Computed values

RbLiGa$_{2}$S$_{4}$ [I$\bar{4}$], under biaxial strain of +3% in the (100) plane, other dimensions fixed by HSE06 (remark: without LO-TO splitting) => ω$_{max}$(Γ) 359 1/cm
Ti$_{5}$Mo$_{3}$ [Im$\bar{3}$m] by PBEsol => isotropic Poisson ratio (VRH) 0.394, isotropic aggregate V$_{P}$ 5.572 km s⁻¹, transverse wave speed c$_{T}$ in a polycrystalline solid 2.326 km s⁻¹, θ$_{D}$ from the mean sound velocity 314.0 K